A C atom (bonded to 3 C and Pt) of intact adsorbed Pt(MeCp)Me3 on clean CoSi2(111) surface with Si–Co–Si trilayer termination (0.91 nm⁻² coverage) was studied in RPBE ΔSCF on r2SCAN+rVV10 geometries (remark: its lab check passed, but had no case like this), where its binding energy of the C 1s photoemission line (zero at the Fermi level, calibrated using one measured line) equals 285.06 eV.

A C atom (in C2H6Al; bonded to 3 H and Al, and to W of the surface) of the adsorbed product of the step AlMe3 → AlMe2* + Me* on clean W(110) (0.88 nm⁻² coverage) was studied in RPBE ΔSCF on r2SCAN+rVV10 geometries (remark: its lab check passed, but had no case like this; the product may have lower forms), where its binding energy of the C 1s photoemission line (zero at the Fermi level, calibrated using one measured line) equals 283.50 eV.

A C atom (bonded to O and Mo, and to Si of the surface) of intact adsorbed Mo(CO)6 on Si(100)-p(2×2) (clean, buckled dimers) (0.85 nm⁻² coverage) was studied in r2SCAN ΔSCF on r2SCAN+rVV10 geometries (remark: its lab check passed, but had no case like this; at best metastable, as a reacted form is lower; less sure, as electrons probably drifted into a level that the hole pulls down), where its C 1s BE (vs. E_vac of the adsorbate-free surface, one-point calibration to experiment) equals 290.45 eV.

A C atom (in CH3; bonded to 3 H, and to 3 Ru of the surface) of the adsorbed product of the step GaMe3 → GaMe2* + Me* on clean Ru(0001) (0.99 nm⁻² coverage) was studied in RPBE ΔSCF on r2SCAN+rVV10 geometries (remark: its lab check passed, but had no case like this; the product may have lower forms), where its binding energy of the C 1s photoemission line (zero at the Fermi level, calibrated using one measured line) equals 284.19 eV.

A C atom (bonded to N and 3 C; one of 2 alike) of intact adsorbed SiH2(NHtBu)2 on pristine (0001) facet of α-phase Al2O3 (0.73 nm⁻² coverage) was studied in r2SCAN ΔSCF on r2SCAN+rVV10 geometries (remark: its lab check passed, but had no case like this; partly dissociated, with a bond stretched by over 18%; a bond of the surface opens), where its C 1s BE (vs. E_vac of the adsorbate-free surface, one-point calibration to experiment) equals 291.11 eV.

Within HSE06 ΔSCF on r2SCAN+rVV10 geometries, a C atom (in C9H17HfN2O3; bonded to 3 H and N; one of 4 alike) of the adsorbed product of the step O-Hf(C5H5)(NMe2)2* + O3 → O-Hf(NMe2)2(C5H5O3)* (earlier: HfCp(NMe2)3 binds at O-H and loses NMe2 as HNMe2) on α-cristobalite SiO2(101) with 4.9 single silanols per nm² (coverage 0.61 per nm²) (remark: its lab check passed, but had no case like this; the product may have lower forms) is found to have a C 1s BE (vs. E_vac of the adsorbate-free surface, one-point calibration to experiment) of 291.08 eV.

Within PBEsol ΔSCF on r2SCAN+rVV10 geometries, a C atom (in C2H6Al; bonded to 3 H and Al) of reacted AlMe3 (split into C2H6Al (on Ge and Si) and CH3 (on Si)) on buckled-dimer Si0.5Ge0.5(100)p(2×2) surface without adsorbates (0.82 nm⁻² coverage) (remark: its lab check passed, but had no case like this; one random arrangement of the alloy; other products may be lower) is found to have a C 1s BE (vs. E_vac of the adsorbate-free surface, one-point calibration to experiment) of 288.74 eV.

A C atom (bonded to 2 H, C and S) of intact adsorbed EtSH on bare, unpassivated (110) RuAl (1.00 nm⁻² coverage) was studied in PBEsol ΔSCF on r2SCAN+rVV10 geometries (remark: its lab check passed, but had no case like this; at best metastable, as a reacted form is lower), where its binding energy of the C 1s photoemission line (zero at the Fermi level, calibrated using one measured line) equals 285.09 eV.